Calculated properties

VCr₃O₄Br₄, 2D sheet by PET-OMat-S (machine-learned potential) -> mixing enthalpy ΔH_mix with respect to VOBr and CrOBr in the same 2D structure -0.167 meV atom⁻¹